Simulation summary

- trigonal Se (space group P3121), substitutional Si atom, 1 of 27 replaced: r²SCAN+D3(BJ) (remark: doubtful: it includes the strain energy of another functional's geometry) substitution energy 0.7 eV
- orthorhombic PtPdGeSi (space group Pmc21), (010) surface plane, 18.3-Å-thick slab: PW91 work function 4.2 eV
- D019 NbCo3: GGA-PBE volume 12 Å³ per atom
- alpha-GeTe, (11-20) surface plane, 6.2-Å-thick slab: PW91 (remark: doubtful: it includes the strain energy of another functional's geometry) surface energy 0.3 J/m²